Calculated properties

With DFT (PBEsol), we obtain for SbGaAlP$_{3}$ (P3m1) a calculated VBM–CBM gap of 0.00 eV. With SCAN, we obtain for RuPbS4 (Cmmm) (on the lattice of RuPtS4) a calculated VBM–CBM gap of 0.00 eV. With DFT (PBE), we obtain for CuH (P6$_{3}$mc) (biaxially strained by +1% in the (10$\bar{1}$0) plane) a calculated VBM–CBM gap of 0.51 eV. With DFT (LDA), we obtain for FeCo$_{2}$Pt (Pmm2) (+2.4% [010] uniaxial strain, lateral dimensions fixed) a calculated VBM–CBM gap of 0.00 eV. In the lab, ZnSnO3 (phase not stated) shows a band gap of 3.5 eV (1e+20 carriers per cm³). Calculations on ZnSnO$_{3}$ (C2/m) (-2% [010] uniaxial strain) with DFT (PBEsol) yield a calculated VBM–CBM gap of 0.78 eV. Calculations on Sn$_{3}$SiC$_{4}$ (P$\bar{4}$3m) (biaxially strained by +1.6% in the (001) plane) with GW (G₀W₀@PBE) yield a calculated VBM–CBM gap of 2.03 eV. Calculations on FeGa$_{3}$ (P4$_{2}$/mnm) with DFT (PBEsol) yield a calculated VBM–CBM gap of 0.36 eV. With GW (G₀W₀@PBE), we obtain for FeAsCl (Pmn21) (at 5 GPa) a calculated VBM–CBM gap of 0.45 eV. With hybrid DFT (HSE06), we obtain for Cd4SSe2Te (P3m1) (-0.5% biaxial strain in the (0001) plane) a calculated VBM–CBM gap of 0.60 eV. Calculations on AlNbO4 (P-4m2) with DFT (PBEsol) yield a calculated VBM–CBM gap of 2.29 eV. With DFT (LDA), we obtain for an isolated sheet of Sn$_{2}$SiGeSe$_{8}$ (biaxially strained in plane by +4.8%) a calculated VBM–CBM gap of 0.25 eV. Experimentally, unstrained LiGaSe2 (Pna21) has a band gap of 3.34 eV (single crystal, 298 K). With DFT (PBE), we obtain for LiGaSe$_{2}$ (R3m) (shear strain of +1.2% between the [1$\bar{1}$00] and [0001] directions) a calculated VBM–CBM gap of 0.00 eV. Calculations on Sr2HfZrO6 (Fm-3m) with mBJ yield a calculated VBM–CBM gap of 4.76 eV. Calculations on MgCd$_{2}$Zn$_{3}$Se$_{6}$ (P31m) (+2.4% [1$\bar{1}$00] uniaxial strain) with DFT (LDA) yield a calculated VBM–CBM gap of 0.93 eV. With revTPSS, we obtain for an isolated sheet of Hf$_{2}$Se$_{3}$S (+1.6% uniaxial strain along the shortest lattice vector) a calculated VBM–CBM gap of 0.63 eV. Calculations on SnGeO4 (Cmmm) (+1% uniaxial strain along [100]) with HSE06@PBE yield a calculated VBM–CBM gap of 2.28 eV. With DFT (r2SCAN), we obtain for an isolated sheet of GeSe (biaxially strained in plane by +6%) a calculated VBM–CBM gap of 1.70 eV. Calculations on Cd$_{2}$HgBr$_{3}$I$_{3}$ (I$\bar{4}$m2) (P = 0.5 GPa) with PBE+D3(BJ) yield a calculated VBM–CBM gap of 0.00 eV. Calculations on ZrTiCrC (P$\bar{6}$m2) (cell parameters taken from ZrTiMoC) with DFT (PBEsol) yield a calculated VBM–CBM gap of 0.00 eV. As measured, In2O3 (R-3c) has a band gap of 3.0 eV (corundum type, approximate). Calculations on corundum-type In$_{2}$O$_{3}$ with hybrid DFT (HSE06) yield a calculated VBM–CBM gap of 2.44 eV. With PBE+D3(BJ), we obtain for CuIn3As2Se2 (P-4m2) (+3% uniaxial strain along [110]) a calculated VBM–CBM gap of 0.00 eV. Calculations on BiP3 (R-3m) (at 2 GPa) with PBEsol+D3(BJ) yield a calculated VBM–CBM gap of 0.00 eV. Calculations on CsNaTe (P4/nmm) (cell parameters taken from CsNaSe) with WC yield a calculated VBM–CBM gap of 2.23 eV. Calculations on CaMg$_{2}$Bi$_{2}$ (P$\bar{3}$m1) with DFT (LDA) yield a calculated VBM–CBM gap of 0.35 eV.